DFT results

crystal; symmetry; observed; theory; density [g/cm³]; E_hull (compound itself excluded from the hull) [meV atom⁻¹]; cohesive energy per atom [eV/atom]; total DOS at the Fermi energy [per eV per atom]
Ir3Si; I4/mcm, #140; density 18.52 g/cm³ (SeTl type); r2SCAN; 18.32; 28; 6.88; 0.58